{"compound": "trigonal Ca₉O₂F₁₄", "space_group": "P-3", "method": "r²SCAN", "square root of the per-axis mean-square displacement (MSD) of Ca at 298 K [Å]": 0.085, "square root of the per-axis mean-square displacement (MSD) of O at 298 K [Å]": 0.084, "square root of the per-axis mean-square displacement (MSD) of F at 298 K [Å]": 0.105}
{"compound": "monoclinic InSbO₄", "space_group": "P2₁/c", "method": "r²SCAN", "square root of the per-axis mean-square displacement (MSD) of In at 298 K [Å]": 0.065, "square root of the per-axis mean-square displacement (MSD) of Sb at 298 K [Å]": 0.052, "square root of the per-axis mean-square displacement (MSD) of O at 298 K [Å]": 0.077}
{"compound": "bütschliite K₂Ca(CO₃)₂", "method": "r²SCAN", "square root of the per-axis mean-square displacement (MSD) of K at 298 K [Å]": 0.128, "square root of the per-axis mean-square displacement (MSD) of Ca at 298 K [Å]": 0.093, "square root of the per-axis mean-square displacement (MSD) of C at 298 K [Å]": 0.097, "square root of the per-axis mean-square displacement (MSD) of O at 298 K [Å]": 0.127}
{"compound": "orthorhombic BaCdO₂", "space_group": "Pnma", "method": "r²SCAN", "square root of the per-axis mean-square displacement (MSD) of Ba at 298 K [Å]": 0.084, "square root of the per-axis mean-square displacement (MSD) of Cd at 298 K [Å]": 0.085, "square root of the per-axis mean-square displacement (MSD) of O at 298 K [Å]": 0.096}